{"compound": "corundum-type In₂S₃", "method": "Boltzmann equation in r2SCAN+rVV10", "ratio of coherence conductivity κc to total lattice thermal conductivity κL at 300 K (BTE with the r2SCAN functional) [%]": 5.45, "maximum-to-minimum directional phonon thermal conductivity ratio at 300 K from vdW-corrected r²SCAN": 1.26, "minimum over directions of the lattice thermal conductivity (LTC) at 300 K using r²SCAN with a dispersion correction [W/mK]": 3.81, "average frequency-normalised phonon broadening at 300 K from r2SCAN including dispersion interactions [%]": 2.8, "direction-averaged lattice contribution to the thermal conductivity at 300 K from Boltzmann transport theory at the r2SCAN level [W/mK]": 4.14}
{"compound": "GaNbO₄", "space_group": "C2/m", "method": "Boltzmann equation in r2SCAN", "ratio of coherence conductivity κc to total lattice thermal conductivity κL at 300 K (BTE with the r2SCAN functional) [%]": 5.82, "ratio of maximum to minimum directional lattice thermal conductivity at 300 K from the Boltzmann transport equation with the r2SCAN functional": 1.45, "κ_lat along the lowest-conductivity axis (T = 300 K, r²SCAN) [W/mK]": 7.60, "average relative linewidth ⟨Γ/ω⟩ at 300 K from the r2SCAN phonon Boltzmann equation [%]": 2.35, "direction-averaged lattice contribution to the thermal conductivity at 300 K from Boltzmann transport theory at the r2SCAN level [W/mK]": 9.23}
{"compound": "AgGaSnS₄", "space_group": "I-4", "method": "Boltzmann equation in r2SCAN+rVV10", "ratio of coherence conductivity κc to total lattice thermal conductivity κL at 300 K (BTE with the r2SCAN functional) [%]": 2.48, "maximum-to-minimum directional phonon thermal conductivity ratio at 300 K from vdW-corrected r²SCAN": 1.03, "minimum over directions of the lattice thermal conductivity (LTC) at 300 K using r²SCAN with a dispersion correction [W/mK]": 2.56, "average frequency-normalised phonon broadening at 300 K from r2SCAN including dispersion interactions [%]": 1.5, "direction-averaged lattice contribution to the thermal conductivity at 300 K from Boltzmann transport theory at the r2SCAN level [W/mK]": 2.58}
{"compound": "BaSrZnP₂", "space_group": "Cmc2₁", "method": "Boltzmann equation in r2SCAN+rVV10", "ratio of coherence conductivity κc to total lattice thermal conductivity κL at 300 K (BTE with the r2SCAN functional) [%]": 8.65, "ratio of maximum to minimum directional lattice thermal conductivity at 300 K from the Boltzmann transport equation with the r2SCAN functional": 2.17, "smallest principal value of the lattice thermal conductivity tensor at 300 K from the Boltzmann transport equation with r²SCAN [W/mK]": 1.09, "average relative linewidth ⟨Γ/ω⟩ at 300 K from the r2SCAN phonon Boltzmann equation [%]": 2.99, "direction-averaged lattice contribution to the thermal conductivity at 300 K from Boltzmann transport theory at the r2SCAN level [W/mK]": 1.64}
{"compound": "CuPt2Se4", "space_group": "P2/m", "method": "Boltzmann equation in r2SCAN+rVV10", "ratio of coherence conductivity κc to total lattice thermal conductivity κL at 300 K (BTE with the r2SCAN functional) [%]": 1.83, "average relative linewidth ⟨Γ/ω⟩ at 300 K from the r2SCAN phonon Boltzmann equation [%]": 1.44}
{"compound": "Mg3N2", "space_group": "Ia-3", "method": "Boltzmann equation in r2SCAN", "ratio of coherence conductivity κc to total lattice thermal conductivity κL at 300 K (BTE with the r2SCAN functional) [%]": 7.22, "ratio of maximum to minimum directional lattice thermal conductivity at 300 K from the Boltzmann transport equation with the r2SCAN functional": 1.00, "smallest principal value of the lattice thermal conductivity tensor at 300 K from the Boltzmann transport equation with r²SCAN [W/mK]": 14.47, "average relative linewidth ⟨Γ/ω⟩ at 300 K from the r2SCAN phonon Boltzmann equation [%]": 1.07, "r²SCAN-calculated mean κph at 300 K [W/mK]": 14.5}
{"compound": "stannite CuZn₂InSe₄", "method": "Boltzmann equation in r2SCAN+rVV10", "ratio of coherence conductivity κc to total lattice thermal conductivity κL at 300 K (BTE with the r2SCAN functional) [%]": 1.83, "ratio of maximum to minimum directional lattice thermal conductivity at 300 K from the Boltzmann transport equation with the r2SCAN functional": 1.00, "smallest principal value of the lattice thermal conductivity tensor at 300 K from the Boltzmann transport equation with r²SCAN [W/mK]": 8.64, "average relative linewidth ⟨Γ/ω⟩ at 300 K from the r2SCAN phonon Boltzmann equation [%]": 1.90, "direction-averaged lattice contribution to the thermal conductivity at 300 K from Boltzmann transport theory at the r2SCAN level [W/mK]": 8.66}
{"compound": "KDyO₂", "space_group": "R-3m", "method": "Boltzmann equation in r2SCAN", "ratio of coherence conductivity κc to total lattice thermal conductivity κL at 300 K (BTE with the r2SCAN functional) [%]": 1.58, "ratio of maximum to minimum directional lattice thermal conductivity at 300 K from the Boltzmann transport equation with the r2SCAN functional": 2.94, "smallest principal value of the lattice thermal conductivity tensor at 300 K from the Boltzmann transport equation with r²SCAN [W/mK]": 4.03, "average relative linewidth ⟨Γ/ω⟩ at 300 K from the r2SCAN phonon Boltzmann equation [%]": 2.01, "r²SCAN-calculated mean κph at 300 K [W/mK]": 9.22}